We ran ωB97M-V//r2SCAN+rVV10 on W(CO)6 on Ge(100)(2×1) with a single OH and a single H on each dimer, the OH groups aligned on one side of the row (molecularly adsorbed at 0.78 per nm²) (remark: not checked against measurements) and found that its electronic adsorption energy ΔE_ads, exothermic negative is -0.64 eV. When Be_Ga-Be_Ga in monoclinic Ga2O3 (charge -1, spin 1/2, on the Ga site with 4 O at a mean 1.84 Å and the Ga site with 4 O at a mean 1.84 Å, about Cs symmetry, nucleus: O with 2 Be at 1.81 Å and 1 Ga at 2.12 Å, with the most spin) is calculated with HSE06, the PAW-sphere p spin population of the atom is 0.714 electrons. When B at the Σ5 (001) twist grain boundary in fcc Ir (interstitial, 2.71 solute atoms per nm²) is calculated with r2SCAN + Landauer transport (remark: this method missed its lab check on pure metals' clean boundaries; may not be converged), the excess specific resistance relative to the clean boundary is 0.034 fΩ m², the resistance-area product is 0.638 fΩ m², the mean probability of electron backscattering at the interface is 56.4 % and the area-normalized Landauer conductance is 0.8837 ×10¹⁵ S/m². When the W_i defect in MgZnSe2 (space group P-4m2, tetragonal) (alloy with an ordered atomic arrangement) is calculated with DD-RSH-CAM (remark: a lower state may be missing; a charge may not be stable; a further charge may be stable; this method missed its lab check), the lowest stable charge state is -1 e.